First-principles data

formula & symmetry & system & theory & result & experimental value \\
\hline
L12 ZrRh3 & - & substitutional Hf impurity at the Zr site (HfZr), substituted fraction x = 1/8 & r²SCAN & D(E) averaged from about 0.4 eV below to about 0.4 eV above EF 0.852 states/eV per atom & - \\
Cd2ZnS2Te & P3m1 & (11-20) surface, 4.1 Å film & GGA-PBEsol & surface energy γ 0.20 J/m² & - \\
CaH2O2 & P-3m1 & neutral interstitial Ca (Ca_i), pure-element reservoirs, 70-atom supercell & GGA-PBEsol & E_f 2.11 eV & - \\
MgO & Fm-3m & Nb substituting for Mg, 6.25% Nb & MGGAC & calculated largest spacing between adjacent energy levels near the Fermi level 4.124 eV; calculated energy of the lowest unoccupied state relative to the highest occupied state 1.634 eV & undoped MgO (rock-salt, Fm-3m): band gap = 8.0 eV (approximate value) \\